First-principles data

Calculations on an ordered monolayer of the alkyne C10H18 (R-C≡CH → RCC* + ½ H2, R = octyl) on bare Al(111) (4.84 molecules per nm², 1 per cell) with r2SCAN+rVV10 on rev-vdW-DF2 geometries (remark: not checked against measurements) yield a work function of the unfunctionalized surface of 4.21 eV. Calculations on potassium substituting for zinc in cubic zinc telluride with r2SCAN+rVV10 yield a nearest-neighbour distance d_NN of K (neighbour: Te), charge +1 of 3.23 angstrom, a magnitude of the K displacement from its lattice site for defect charge +1 of 1.41 angstrom, a nearest-neighbour distance d_NN of K (neighbour: Te), charge 0 of 2.99 angstrom and a magnitude of the K displacement from its lattice site for defect charge 0 of 1.26 angstrom. Calculations on the reaction Cl* + H* → HCl(g) (recombinative desorption) at the two atoms of one dimer (Ga-Cl and As-H) on GaAs(001)-c(4×4)α, otherwise clean (dimer at the centre of its block, simulation cell of 1.28 nm²) with transition-state theory on rev-vdW-DF2//r2SCAN+rVV10 (remark: r2SCAN+rVV10 missed its lab check on barriers) yield a log10[k(400 °C)/s⁻¹] of 6.2, a log10[k(550 °C)/s⁻¹] of 7.4 and a log10[k(700 °C)/s⁻¹] of 8.3. Calculations on 4-layer GaS with AbbA BccB CbbC BaaB stacking (stacking order: bottom → top, anions: uppercase) with rev-vdW-DF2 with spin-orbit coupling (remark: not checked against measurements) yield a calculated E_gap of 1.74 eV.